low-density a-InGaZnO4 model with ρ = 5.24 g·cm⁻³, In atom (bonded to 4 O; to 5 O without the defect; 3.24 Å from the defect) at interstitial H (charge -1; as a hydroxyl; nearest metals Zn at 2.7 Å, In at 2.7 Å, Ga at 3.0 Å, Ga at 3.1 Å and In at 3.2 Å) / LAK on r2SCAN geometries (remark: such values missed their lab check, which had only other elements; a learned potential made the glass; metals trap two of the electrons, and in HSE06 such forms are almost never as stable as charge +1; includes a lasting rearrangement of the glass) / quadrupole coupling C_Q of ¹¹⁵In: -167 MHz